pyridine adsorbed on fluorinated bixbyite Y2O3(111), with 3.1 bridging F per nm², coverage 0.52 per nm², intact by ωB97M-V//r2SCAN+rVV10 (remark: not checked against measurements) → adsorption energy E_ads (negative = exothermic) -1.42 eV